{"formula": "gaseous O2⁻", "case": "doublet, anion of: oxygen", "xc": "ωB97X-D3(BJ)", "oxygen–oxygen distance [Å]": 1.326}